cleavage of the Si–O bond in Si(OH)$_3$-OH by aqueous HF, 6 further explicit waters, etchant at 1 mol/L, associative path by B3LYP-D4/C-PCM (remark: this method missed its lab check) => increase in Gibbs energy at 25 °C across the pair of points setting the barrier in ωB97M-V 55.2 kJ mol⁻¹